Simulation summary

Within AMSET without the carriers' screening of phonons (r2SCAN's bands fitted to HSE06's, with spin-orbit coupling), Be2GeSiAs4 (I-4) is found to have an n-type carrier mobility at 600 K computed with AMSET of 257 cm2/V·s, a (S²σ)_max (n-type, T = 600 K, AMSET) of 17.2 μW/(cm K²), an n-type Seebeck coefficient S (10¹⁹ cm⁻³, 600 K, AMSET) of -266 uV/K, a peak n-type ZT at 600 K with an assumed lattice thermal conductivity of 0.72, an AMSET electron mobility along the second-best axis at 600 K of 283 cm2/V·s and an electron POP scattering rate at 600 K (undoped crystal) of 16.8 per ps.
tetragonal Dy₅Mg₂ (I4/mmm) was studied in r2SCAN meta-GGA (remark: 4f moments left out; the magnetic order is undecided), where its magnetic moment equals 0.00 μB/atom.
Within r2SCAN+rVV10, monoclinic Ag₂CdSiSe₂S₂ (C2) is found to have a shear modulus of 15 GPa and a Young's modulus (Y) of 40 GPa.
Within r2SCAN meta-GGA, GeTe2 (P-3m1) (wavelength: 633, thickness: 10) is found to have a spectrally averaged (400–700 nm) volume-normalised absorption of a small nanosphere in water of 14.3 μm² per μm³, a spectrally averaged (700–1350 nm) volume-normalised absorption of a small nanosphere in water of 1.3 μm² per μm³ and an average interband ε2 from 800 to 2500 nm of 55.8.